Computed values

OFR2 gives ThCu2Sb2 (space group P-3m1) (+0.75% biaxial strain in the (0001) plane) a volume of 23.2 Å³ per atom.